According to r²SCAN, a pair made of N replacing O and Mg replacing Zn (NO–MgZn) in Ga1 In1 O4 Zn1 in P2/m (an ordered alloy) (remark: Mg_Zn–N_O(+4) has rearranged away from the named sites; Mg_Zn–N_O(+4) may not be converged) has a metastable transition level above valence band (+4/+3) of -0.07 eV.

According to r²SCAN, the (10-10) surface of ErAl2Ge2 in P-3m1 (ending in Er over AlGe) has a work function of 2.85 eV.

At the HSE06 level, H1 Nd1 O1(201) surface in P4/nmm (H3O3-terminated, with HO beneath, from the bulk band edges) (remark: 4f levels left out) shows an electron affinity of 2.67 eV.

At the r²SCAN+rVV10 with HSE06 band edges level, a H-site vacancy (VH) in H1 O4 P1 Sn1 in P21/c (remark: further charges may be stable) shows a transition level above valence band (0/-1) of 1.16 eV and a transition level below conduction band (0/-1) of 3.29 eV.